First-principles data

bare monoclinic HfO2(001), F atom (bonded to Si, and to Hf of the surface; F-Si 1.71 Å, F-surface Hf 2.20 Å) of intact adsorbed SiF4, coverage 0.95 per nm² / r²SCAN ΔSCF on r²SCAN+rVV10 geometries (remark: not checked against measurements; the surface is metastable, as it has a lower form; at best metastable, as a reacted form is lower; a bond of the surface opens) / ΔBE(F 1s) vs. F bonded to Si in SiF4(g) -1.41 eV / initial-state contribution to the F 1s core-level shift relative to F bonded to Si in gas-phase SiF4 0.78 eV / final-state term of ΔBE(F 1s) vs. gas-phase SiF4 (reference F bonded to Si) -2.19 eV